Si dangling bond (backed by two Si and one Ge) with added OH near the interface of HfO2/SiO2 on Si0.5Ge0.5(001) strained to Si, 0.6 Å into the Si0.5Ge0.5 from interface 1, its upper (001) face against SiO2 by r2SCAN meta-GGA (remark: one site in one model; the site was built around H, so may be tight; a lower structure may be missing; its depth differs with its charge; not checked against measurements) => passivation ΔE referenced to molecular O2 and H2, midgap Fermi level of Si0.5Ge0.5, negative if exothermic -4.15 eV, passivation energy using H2O, liberating 1/2 H2, negative when exothermic, with EF at gap centre of Si0.5Ge0.5 -1.67 eV
In dangling bond (backed by two P and one O) with added OH near the interface of Al2O3 on In-terminated InP(001), in InP, 0.3 Å from the lower cation-terminated InP(001)/Al2O3 interface (no. 2) by r2SCAN meta-GGA (remark: one site in one model; the defect moves or rebonds away from this site; the site was built around H, so may be tight; a lower structure may be missing; the passivant also bonds to other atoms; not checked against measurements) => passivation ΔE referenced to molecular O2 and H2, midgap Fermi level of InP, negative if exothermic -3.16 eV, passivation energy using H2O, liberating 1/2 H2, negative when exothermic, with EF at gap centre of InP -0.68 eV